Simulation summary

Q: What does ωB97X-D3(BJ) give for gaseous PdF2⁺ (quartet, cation of: palladium difluoride) (remark: a ground state's spin is unsure)?
A: The distance from the palladium centre to a ligand fluorine atom is 1.784 Å and the F–Pd–F angle is 180 deg.